First-principles data

crystal; space group; system; theory; remark; result
low-density amorphous InGaZnO4 (5.53 g/cm³); -; O atom (bonded to 1 In and 2 Ga at 1.83 to 2.15 Å), pristine, quenched model 2; r2SCAN; "such values missed their lab check; a learned potential made the glass"; "¹⁷O quadrupolar coupling constant C_Q 4.13 MHz; electric field gradient asymmetry parameter 0.51"
gaseous SbO(OH)⁻; -; doublet, anion of: hydroxooxoantimony; ωB97X-D3(BJ); -; "ω_harm (mode 1 of 6, numbered by increasing wavenumber) 210 cm⁻¹; ω_harm (mode 2 of 6, numbered by increasing wavenumber) 324 cm⁻¹; ω_harm (mode 3 of 6, numbered by increasing wavenumber) 519 cm⁻¹; ω_harm (mode 4 of 6, numbered by increasing wavenumber) 792 cm⁻¹; ω_harm (mode 5 of 6, numbered by increasing wavenumber) 881 cm⁻¹; ω_harm (mode 6 of 6, numbered by increasing wavenumber) 3833 cm⁻¹"
Ag(111) with 0.9 Cl per nm² on its terrace; -; etch step *AgCl + *Cl → AgCl2(g) (the Ag is an adatom, and takes Cl from the terrace), 1.15 nm² cell; r2SCAN+rVV10; the open-shell product is less sure; ZPE correction to the reaction energy toward the non-interacting products -0.01 eV
Q³ α-cristobalite SiO2(101) surface (4.9 SiOH nm⁻²); -; band of the rock of NH2 bonded to Mo (one mode per cell) at the reacting site after the step O-MoCl4* + NH3 → O-MoCl3(NH2)* + HCl (earlier: MoCl5 binds at O-H and loses Cl as HCl), 1.6 nm² surface cell; rev-vdW-DF2; "such values missed their lab check in r2SCAN+rVV10; the product may have lower forms"; wave number (harmonic) 730 cm⁻¹
unpassivated, adsorbate-free Ge(001) surface, 2×1; -; "reaction SiH2(g) → SiH2* (addition to dangling bonds; the Si atom bridges the two sites) at neighbouring atoms of two dimers in one row (bare Ge and bare Ge), 2.56 nm² supercell"; rev-vdW-DF2//r2SCAN+rVV10; "not checked against measurements; a structure isn't fully relaxed"; reaction energy from separated reactants to product -2.68 eV
isolated Te⁰–Pt⁰ atom pair; -; lowest-lying state found, unrestricted orbitals; scalar-relativistic r2SCAN; -; "difference between the numbers of majority- and minority-spin electrons at 0.9 Å 0.00; difference between the numbers of majority- and minority-spin electrons at 1 Å 0.00; difference between the numbers of majority- and minority-spin electrons at 1.1 Å 0.00; difference between the numbers of majority- and minority-spin electrons at 1.2 Å 2; difference between the numbers of majority- and minority-spin electrons at 1.3 Å 2; difference between the numbers of majority- and minority-spin electrons at 1.4 Å 2"
a-InGaZnO (In:Ga:Zn = 3:1:1); -; "O atom (bonded to 2 Ga and 1 Zn; 2.99 Å from the defect) at an O vacancy holding one H (charge -1; as H on metal; the missing O was bonded to 2 In and 2 Zn; nearest metals Zn at 2.0 Å, In at 2.3 Å, In at 2.4 Å, Ga at 2.5 Å and Zn at 2.6 Å)"; r2SCAN; "not checked against measurements; a learned potential made the glass; it may ionize in a larger cell; metals trap two of the electrons, and in HSE06 such forms are almost never as stable as charge +1; without the cell's charged background, about 0.2 eV higher per unit of positive charge; with the core hole its sign may differ"; "initial-state O 1s core-level binding energy shift relative to the O average in the defect-free film 0.03 eV; initial-state ΔBE(O 1s) vs. the same atom without the defect -0.13 eV"
a-InGaZnO (In:Ga:Zn = 1:4:1); -; "Ga atom (bonded to 4 O; 3.95 Å from the defect) at an O vacancy (charge 0; the missing O was bonded to 1 In and 2 Ga; nearest metals Ga at 1.6 Å, Ga at 1.7 Å, In at 2.0 Å, Ga at 3.0 Å and Ga at 3.3 Å)"; LAK on r2SCAN geometries; "such values missed their lab check; a learned potential made the glass"; gallium-71 quadrupolar coupling C_Q 17.7 MHz
pristine (110) facet of W; -; ordered monolayer of the alkyne C8H6 (R-C≡CH → RCC* + ½ H2, R = phenyl); BEEF-vdW on rev-vdW-DF2 geometries; "not checked against measurements; a small difference, which magnifies errors"; "reaction energy per additional molecule as coverage goes from 3.54 to 4.04 nm⁻² (negative if favourable) -3.1 eV; reaction energy per additional molecule as coverage goes from 4.04 to 4.72 nm⁻² (negative if favourable) -2.7 eV"
tetragonal polymorph of ZrO2 (P42/nmc); -; film constrained in plane to the (111) net of the polar phase, biaxially strained by -1%, in its own energetically favored orientation; LDA; not checked against measurements; "smallest of the three pseudocubic lattice parameters 5.018 Å; intermediate pseudocubic lattice parameter 5.020 Å; longest pseudocubic lattice parameter 5.117 Å"
an extra H atom in amorphous Ta2N; -; in one cell, at the highest saddle of the easiest endless path, with nearby atoms Ta 2.04, Ta 2.05, N 2.09, N 2.14, Ta 2.22, Ta 2.27, Ta 2.46 Å away, without zero-point energy; r2SCAN; "not checked against measurements; for H in metallic glasses such barriers are mostly above the measured ones; a learned potential made the glass"; "overall activation barrier per atom for permeation from H2 in the gas phase 0.37 eV; diffusion energy barrier 0.86 eV"
trigonal Pt2In3; P-3m1, #164; geometry optimized at the r²SCAN level; r2SCAN + Boltzmann transport with a constant mean free path; not checked against measurements; "[ρ(B) − ρ(0)]/ρ(0) (orbital, B ⊥ J, mean of three axes, Bλ = 100 T nm) 0.98 %; [ρ(B) − ρ(0)]/ρ(0) (orbital, B ⊥ J, mean of three axes, Bλ = 1000 T nm) 29 %; longitudinal orbital magnetoresistance Δρ/ρ at Bℓ = 100 T nm, averaged over three axes 0.47 %; longitudinal orbital magnetoresistance Δρ/ρ at Bℓ = 1000 T nm, averaged over three axes 11 %"
bare Ru(0001); -; "reaction MoCl5 → MoCl4* + Cl* at a full inhibitor layer of ethanol (bound by EtOH → C2H5O* + ½ H2; 5.7 per nm²), less one molecule per cell,, 1.57 nm² cell"; rev-vdW-DF2//r2SCAN+rVV10; "not checked against measurements; an unconfirmed saddle; the inhibitors move aside, over an unknown barrier"; "transition-state energy relative to the separated reactants -3.59 eV; ETS − EIS, with the adsorbed state as initial state (IS) 0.56 eV; ΔETS, inhibited minus uninhibited surface, each at its best site 1.49 eV"
isolated Cd⁰–Ba⁰ atom pair; -; lowest-lying state found, unrestricted orbitals; scalar-relativistic MP2; unlike r2SCAN's; "difference between the numbers of majority- and minority-spin electrons at 2.8 Å 0.00; difference between the numbers of majority- and minority-spin electrons at 3 Å 0.00"
am-In2O3; -; "In atom (with a share of the trapped electrons; neighbours O at 2.11, 2.24, 2.24 and 2.27 Å; nearest metal In at 2.87 Å; 3.12 Å from the defect) at interstitial H (charge -1; as a hydroxyl; nearest metals In at 2.6 Å, In at 2.7 Å, In at 3.0 Å, In at 3.1 Å and In at 3.2 Å)"; HSE06 ΔSCF on r2SCAN geometries; "not checked against measurements; a learned potential made the glass; it may ionize in a larger cell; metals trap two of the electrons, and in HSE06 such forms are almost never as stable as charge +1; includes a lasting rearrangement of the glass; without the cell's charged background, about 0.2 eV higher per unit of positive charge"; In 3d chemical shift in binding energy, referenced to the average of all In sites in the defect-free film -0.29 eV
the reaction BHBr* → BBr* + H* on Mo(110); -; -; r2SCAN+rVV10//rev-vdW-DF2; not checked against measurements; surface reaction energy ΔE, each adsorbate in its own cell -0.12 eV
pristine TiN(100); -; "reaction [C2H3O2]* + MoF6 → F* + [C2H3O2]MoF5* at a full inhibitor layer of acetic acid (bound by AcOH → C2H3O2* + ½ H2; 5.6 per nm²), surface cell area 1.78 nm², p = 10 Pa"; transition-state theory on r2SCAN+rVV10; "not checked against measurements; each molecule is taken to wait as the bound ion; from a constrained structure, not a true saddle; the adsorbed precursor is ionized, so this holds only at about one per cell; with estimated vibrations"; "log10 of the prefactor of the reaction from the adsorbed state in s⁻¹ at 400 °C 11.8; log10 of the rate constant from the adsorbed state in s⁻¹ at 400 °C 7.1"
HfO2; P21/c; baddeleyite structure, axes a < b < c, β = 100°, in tension along [10-1], other stresses relaxed; RPBE; -; "true tensile stress σ at ε = 1% 1.78 GPa; true tensile stress σ at ε = 2.5% 4.41 GPa; true tensile stress σ at ε = 3.8% 6.50 GPa; true tensile stress σ at ε = 4.4% 7.48 GPa; true tensile stress σ at ε = 5% 8.49 GPa; true tensile stress σ at ε = 5.6% 8.95 GPa"
a-Si3N4 with 4.3 NH2/nm² and 4.3 NH/nm²; -; GeH4 adsorbed, surface cell area 1.16 nm²; r2SCAN+rVV10; "not checked against measurements; one patch of a glass that a learned potential made; the slab has a lower form"; molecular adsorption energy (negative if bound) -0.34 eV
orthorhombic PtBi2; -; r2SCAN-optimized geometry with lattice parameters a < b < c; r2SCAN + SOC; without dispersion, so weakly bound layers or chains may lie too far apart; mean Fermi velocity vF 3.63 ×10⁵ m/s
amorphous SiCN:H with a hydrogen content of 21 at.% (simulation cell Si46N32C26H28); -; one HF molecule; rev-vdW-DF2 on r2SCAN+rVV10 geometries; "not checked against measurements; the glass is a bond-switching model; for the intact gas, which may also react with the glass; may be too low, as a cell with no path isn't counted; in some cells the gas reacts beyond the saddle, or one of the path's saddles is unconfirmed, so the barrier may be too low"; "median Ea for permeation (highest transition state on the easiest route through the glass vs. the free gas, n = 3 cells) 0.50 eV; median of ETS − E_min for diffusion over 3 cells (TS: highest point of the easiest path through the glass, min: lowest-energy site) 1.23 eV"
hydrogen-terminated Si(001)-2×1 surface; -; "reaction Si3H8(g) + H* → Si2H5* + SiH4(g) (exchange with a surface group; the molecule's Si atom gives one of its own H atoms to the leaving group, and takes the surface's) at a surface Ge atom next to Ge, 2.36 nm² supercell"; transition-state theory on ωB97M-V//r2SCAN+rVV10 with a CCSD(T) cluster correction; not checked against measurements; "common logarithm of the barrier-crossing frequency per free site, in s⁻¹, from the gas at 1 Torr and 400 °C -9.8; common logarithm of the barrier-crossing frequency per free site, in s⁻¹, from the gas at 1 Torr and 600 °C -7.3; common logarithm of the barrier-crossing frequency per free site, in s⁻¹, from the gas at 1 Torr and 800 °C -5.7; common logarithm of the barrier-crossing frequency per free site, in s⁻¹, from the gas at 1 Torr and 1000 °C -4.5; lg(k/s⁻¹), adsorbed state → TS, at 400 °C -2.1; lg(k/s⁻¹), adsorbed state → TS, at 600 °C 1.3"
gas-phase dissociation AlMe2(nBu) → AlMe(nBu) + CH3; -; -; PBE0-D3(BJ)//ωB97X-D3(BJ); not checked against measurements; 0 K bond dissociation energy 3.39 eV
EtSH adsorbed on chlorinated rutile TiO2(110), with 2.6 terminal Cl and 2.6 bridging Cl per nm²; -; coverage 0.87 × 10¹⁴ cm⁻², molecular state; RPBE-D3//r2SCAN+rVV10; "not checked against measurements; depends on the slab's thickness"; E_slab+ads − E_slab − E_ads,free -1.11 eV
reaction Ti(CH3CH(CH3)O)4(g) + 5 Al(CH3)3(g) → TiAl(s) + 4 Al(CH3CH(CH3)O)(CH3)2(g) + 7/3 CH3CCH(g) + 35/6 H2(g); -; -; rev-vdW-DF2; this method missed its lab check, putting depositions too far uphill; "electronic energy of reaction 6.58 eV; ΔrG at 200 °C, pi = 1 bar for every gas 2.29 eV; ΔrG at 300 °C, pi = 1 bar for every gas 1.59 eV; ΔrG at 400 °C, pi = 1 bar for every gas 0.89 eV"
tetragonal NbAs; I41md, #109; freestanding 0.59 nm (001) film, 4 atomic layers thick, inequivalent surfaces, Nb-terminated top covered by an ordered hydrogen overlayer at 8.3 atoms nm⁻²; PBEsol + non-self-consistent spin-orbit coupling on rescaled r2SCAN geometries; functionals differ widely on its moments; density of states at the Fermi energy per conductor atom 0.908 states/(eV atom)
OH-terminated amorphous Ta2O5 (4.7 OH nm⁻²); -; "reaction [C5H7O2]* + Hf(NMe2)4 → NMe2* + [C5H7O2]Hf(NMe2)3* (Hf(NMe2)4 = tetrakis(dimethylamido)hafnium) at a full inhibitor layer of acetylacetone (enol) (bound by Hacac + OH* → C5H7O2* + H2O; 3.1 per nm²), surface cell area 1.27 nm², p = 10 Pa"; transition-state theory on rev-vdW-DF2//r2SCAN+rVV10; "not checked against measurements; a product has no bond to the surface, and might desorb; an unconfirmed saddle; one patch of a glass that a learned potential made; other bonds change too; the slab has a lower form; with estimated vibrations"; "log10 of the net turnover frequency in s⁻¹ at 150 °C, neglecting competing reactions -23.5; log10 of the net turnover frequency in s⁻¹ at 250 °C, neglecting competing reactions -20.3; log10 of the net turnover frequency in s⁻¹ at 350 °C, neglecting competing reactions -18.1"
C substituting for O together with added F near the amorphous SiO2/amorphous InGaZnO4 interface (structural model 2); -; d_int = 6.6 Å (in a-InGaZnO4, from interface #1); HSE06; "one site in one model; includes a wider rearrangement of the stack; an unsure charge correction; not checked against measurements"; "energy gain on capture of a free F atom (positive if bound) without change of the charge state +3 5.78 eV; binding energy of F relative to a free F atom (positive if bound), Fermi level at the VBM of amorphous InGaZnO4 1.52 eV; energy gain on capture of a free F atom (positive if bound), Fermi level at the centre of the a-InGaZnO4 gap 2.83 eV; binding energy with respect to atomic F (positive = exothermic binding) at EF = EC of amorphous InGaZnO4 4.14 eV"
extra potassium atom in CH2-bridged organosilicate glass (SiCOH) with a CH2 bridge fraction of 0.25; -; EF − E_VBM = Eg/2; HSE06 on r2SCAN geometries; "not checked against measurements; the glass is a bond-switching model"; ground-state charge state 1 e
V_O in amorphous In-Ga-Zn-O (In:Ga:Zn = 2:3:1 at. ratio); -; N = 174 atoms, sample 2; HISS + transition-state theory with r2SCAN prefactors; "a learned potential made the glass; not checked against measurements; the highest saddle's energy is only estimated; corrected for the glass's own relaxation"; "activation energy of the defect diffusion coefficient, charge +2, 100–400 °C 2.23 eV; log10 of the frequency factor D0 for diffusion in cm²/s, charge +2, 100–400 °C -1.1"
the gas-phase reaction [Bi(OSiMe3)3]2 → 2 Bi(OSiMe3)3; -; -; a collision-limit estimate on PBE0-D3(BJ); not checked against measurements; "upper limit of log10 k∞ (k∞ in s⁻¹) at 200 °C 10.8; upper limit of log10 k∞ (k∞ in s⁻¹) at 300 °C 12.7"
transition state in the aqueous cleavage of the Si-O bond of Si(CH3)3-OSi(OH)3 (a cluster model of a silylated oxide or low-k film) by water (helped by F⁻); -; "3 further explicit waters, etchant at 1 mol/L, direct path with no adduct; at this point: Si-O forms, Si-O breaks and H transfer"; B3LYP-D4/C-PCM; -; "Si-O bond distance (bond to the leaving group) 2.306 Å; imaginary frequency (absolute value) 99 cm⁻¹; incipient Si–O bond length 1.814 Å; ∠(incoming group···central atom–leaving group) 176 °"